Crystal	Symmetry	System	Method	Remark	Result
Ca2IrLa	Pnma	(001) slab, thickness t = 9.8 Å	PBEsol	-	average nearest-neighbor distance 2.773 Å; extent of the slab's atomic coordinates along the surface normal 8.194 Å; min. internuclear distance 2.460 Å
PtS6SnTi	Cm	sheet, layer count 1	r2SCAN+rVV10	-	average nearest-neighbor distance 2.418 Å; out-of-plane distance between the outermost atoms 2.923 Å; unit cell dimension a 3.535 Å; unit-cell edge length b 17.98 Å
N2ScY	I41/amd	(110) slab, thickness t = 13.3 Å	HSE06	-	average nearest-neighbor distance 2.197 Å; extent of the slab's atomic coordinates along the surface normal 11.64 Å; min. internuclear distance 2.092 Å
CrIr	Cmmm	(100) slab, thickness t = 11.4 Å	r2SCAN	doubtful	average nearest-neighbor distance 2.497 Å; extent of the slab's atomic coordinates along the surface normal 11.30 Å; min. internuclear distance 2.428 Å